Computed values

Hf<sub>4</sub>In<sub>5</sub>Al(010) surface in No. 65 by r²SCAN+rVV10 => work function 4.22 eV
Ti3N2 in Immm, (103) surface by DFT-r2SCAN => work function 3.23 eV